DFT results

Crystal, System, Method, Remark, EB(Co 2p3/2) − EB(substrate Co 2p3/2) [eV]
pristine cobalt (0001) substrate, "surface Co atom (bonded to 9 Co, and to Cl of the adsorbate; level with the adsorbate-free surface's top heavy atom; one of 6 alike) beside reacted MoOCl4 (split into Cl2MoO (on Co) and 2 × Cl (on Co)), 1.19 nm⁻² coverage", RPBE ΔSCF on r2SCAN+rVV10 geometries, "its lab check passed, but had no case like this; other products may be lower; about the mean of a spin-split line", -0.20